GGA-PBEsol run on FeAl2 (Fd-3m), neutral Fe vacancy, 24-atom cell finished: density of states N(E) averaged over approximately EF ± 0.4 eV = 0.649 states/eV per atom, spin polarization P close to the Fermi level = -4.54 %, total magnetization of the cell = 2.418 μB, maximum spin magnetic moment on a single atom = 0.928 μB
GGA-PBEsol run on MgZn3Ag2F10 (Cm, No. 8) (remark: doubtful) finished: orientationally averaged effective hole mass (harmonic average) = 4.208 m₀
r²SCAN run on Y2Sc2GeBiTe2 (P2/m, No. 10) finished: E_f = -1.25 eV atom⁻¹
GGA-PBEsol run on SnSi (P2_1, No. 4) finished: E_f = 0.19 eV atom⁻¹
SevenNet-l3i5 (machine-learned potential) run on SrCoTeO5 (C2/c, No. 15) (remark: without LO-TO splitting) finished: top zone-centre optical mode = 681 1/cm
GGA-PBEsol run on Ti3CoPd2 (P4/mmm, No. 123) finished: cell length a = 2.799 Å, c = 10.88 Å
HSE12s run on Hf3Rh2PdAl3 (P31m, No. 157), neutral Hf-on-Al antisite defect (Hf_Al), 27-atom supercell finished: density of states N(E) averaged over approximately EF ± 0.4 eV = 0.426 states/eV per atom
r2SCAN+rVV10 run on CrZnSF5 (P1, No. 1), neutral Cr-on-Zn antisite defect (Cr_Zn) (3-fold site), 32-atom cell, μi = μi(pure element) (remark: doubtful: it includes the strain energy of another functional's geometry) finished: formation energy E_f = -0.89 eV
SevenNet-l3i5 (machine-learned potential) run on Ni12P5 (P-1), neutral Ni-on-P antisite (10-fold site), 34-atom cell, P-rich finished: formation energy E_f = 2.49 eV
GGA-PBEsol run on Ba2Ca2PBiO (I4mm), neutral P vacancy, 35-atom cell (remark: doubtful) finished: total magnetization of the cell = 0.500 μB, maximum spin magnetic moment on a single atom = 0.015 μB
GGA-PBEsol run on Cs2Sb(010) surface (Pnma, No. 62), 9.5 Å thick layer (remark: doubtful) finished: CBM depth below vacuum = 1.47 eV
r²SCAN run on IrRh2Pt(110) surface (P4/mmm, No. 123), 3.8 Å thick layer finished: average nearest-neighbor distance = 2.565 Å, slab thickness between the outermost nuclei = 1.860 Å, shortest interatomic distance = 2.476 Å
SOGGA run on CoB (I41/amd), (110) surface, 4.1 Å film finished: density of states N(E) averaged over approximately EF ± 0.2 eV = 0.650 states/eV per atom
LDA run on Ag3VTe4 (Pmn21), Ta substituting for V, 1 in 4 (remark: doubtful: it includes the strain energy of another functional's geometry) finished: substitution energy = 0.10 eV
SevenNet-0 (machine-learned potential) run on TaRh (Pmma) finished: E_f = -0.45 eV atom⁻¹
TM run on Sr2Au3ZnGa4 (P-4m2, No. 115) finished: density of states N(E) averaged over approximately EF ± 0.4 eV = 0.454 states/eV per atom